Simulation summary

[DFT-HSE06] Ba2Lu2O5 (space group C2/m, monoclinic): average volume per atom = 18.1 Å^3/atom
[SevenNet-l3i5 (machine-learned potential)] In3O6Sc (space group R-3, rhombohedral): average volume per atom = 13.3 Å^3/atom
[SCAN+rVV10] MnPtSSe3 (space group Pm, monoclinic) (remark: doubtful: the cell isn't fully relaxed): average volume per atom = 20.8 Å^3/atom
[DFT-r2SCAN] Cl6KRe (space group Fm-3m, cubic): average volume per atom = 39.9 Å^3/atom
[EAM (force field)] Fe6CoNi (space group P4/mmm): average volume per atom = 11.6 Å^3/atom
[r²SCAN+D3(BJ)] Ba3CaLa2N4 (space group Pm, monoclinic): average volume per atom = 25.7 Å^3/atom
[DFT-PBEsol] CdHg2SSe2 (space group Cmc21, orthorhombic): average volume per atom = 27.4 Å^3/atom
[PET-OMat-S (machine-learned potential)] Co2Ni7Pd2Pt (space group I4mm, tetragonal): average volume per atom = 12.0 Å^3/atom
[DFT-PBEsol] AgAlCd2Se4 (space group I-42m, tetragonal): average volume per atom = 26.0 Å^3/atom
[HISS] CuPd3Pt2 (space group P4/mmm, tetragonal): average volume per atom = 14.4 Å^3/atom
[MACE-MPA-0 (machine-learned potential)] NaRhS2 (space group P-3m1, trigonal): average volume per atom = 18.6 Å^3/atom
[DFT-PBEsol] Br5Ce2 (space group P21/m, monoclinic): average volume per atom = 30.6 Å^3/atom
[DFT-PBEsol] Hg2S6SeTeZn6 (space group Imm2, orthorhombic): average volume per atom = 22.1 Å^3/atom
[PET-OMat-S (machine-learned potential)] CoMn4Te6 (space group R-3, rhombohedral): average volume per atom = 23.0 Å^3/atom
[DFT-r2SCAN] CaMgSe4Zn2 (space group Amm2, orthorhombic): average volume per atom = 27.8 Å^3/atom
[MACE-MPA-0+D3(BJ) (machine-learned potential)] In2O4Pb (space group Fd-3m, cubic): average volume per atom = 15.7 Å^3/atom